1. wet-etch step in which aqueous HF2⁻ breaks the Si-O bond of the SiO2 cluster model Si(OH)3-OSiH3, extra explicit waters: 4, etchant: 1 M, mechanism: associative: ωB97M-V/SMD//B3LYP-D4 (remark: this method missed its lab check) ΔG(separated reactants → reactant complex) at 25 °C 16.2 kJ mol⁻¹, free energy of TS1 (Si–F formation with H transfer) relative to the isolated reactants at 25 °C 51.3 kJ mol⁻¹, Gibbs free energy of the intermediate (adduct) relative to the separated reactants at 25 °C 30.6 kJ mol⁻¹, Gibbs free energy of TS2 (Si–O bond cleavage with H transfer) relative to the separated reactants at 25 °C 50.6 kJ mol⁻¹, relative Gibbs energy of the post-reaction complex (25 °C, separated reactants as zero) 11.4 kJ mol⁻¹